First-principles data

Calculations on Ge5HfN8 in R-3m with DFT (r2SCAN) (remark: doubtful: two programs disagree under PBEsol) yield a c-axis lattice thermal conductivity at 300 K of 12.50 W/m·K.

Calculations on CuPt2Y in P4/mmm with hybrid DFT (HSE06) yield a density of states N(E) averaged over approximately E_F ± 0.2 eV of 0.137 states/eV per atom.

Calculations on AgCuTi4 in P4/mmm (keeping the Ti4AuAg lattice) with DFT (r2SCAN) yield a mean nearest-neighbor separation of 2.811 angstrom and an average Cu-site bond length (12 nearest neighbors) of 2.818 angstrom.

With DFT (PBEsol), we obtain for Ti2BiLiO6 in P4mm (remark: doubtful) a m_e* of 0.94 m₀.

With DFT (r2SCAN), we obtain for FeBi2 in I4/mcm a magnetic moment of 0.90 μ_B/atom.

Calculations on ordered In0.5Sc0.5BN2 in I-42m with r2SCAN+D3(BJ) yield a static dielectric constant κ of 17.6.

Calculations on Zn2MgTe3 in Cmc2_1 with DFT (PBEsol) yield a softest optical mode frequency at q = 0 (negative if unstable) of 38.10 cm-1, a mean electronic dielectric constant ε_∞ of 7.546 and a directionally averaged long-wavelength refractive index of 2.747.

Calculations on Lu3S4 in C2/m with r2SCAN+SOC yield a density of states N(E) averaged over approximately E_F ± 0.4 eV of 0.228 states/eV per atom.

Calculations on MoZr5N6 in P-6m2 with AM05 yield a formation energy of -1.49 eV atom⁻¹.

With DFT (r2SCAN), we obtain for NiPd5 in P4/mmm a cell volume per atom of 14.3 Å^3/atom.

Calculations on SrH2PbO2BrCl in Cm (+3% strain along [100], no Poisson relaxation) with MS0 yield a calculated band gap of 3.60 eV.

Calculations on AlAuSe2 in P2/c with hybrid DFT (HSE06) yield a calculated band gap of 1.38 eV.

With SOGGA, we obtain for HgCd3ZnTe5 in R3m (remark: doubtful: the gap is so narrow that the bands may be inverted) a direction-averaged hole mass m_h (harmonic mean) of 0.080 m₀.

Calculations on ZnTeO4 in P2/c ((010)-plane biaxial strain: +2.4%) with DD-PBE0+SOC yield a calculated smallest direct gap of 3.430 eV.

Calculations on VTa in P4/nmm with hybrid DFT (HSE06) yield a density of states N(E) averaged over approximately E_F ± 0.2 eV of 1.133 states/eV per atom and an average Fermi velocity of 4.502 10⁵ m/s.

Calculations on ordered HgGeP1.5Sb0.5 in C2 with hybrid DFT (HSE06) yield a formation energy of 0.02 eV atom⁻¹.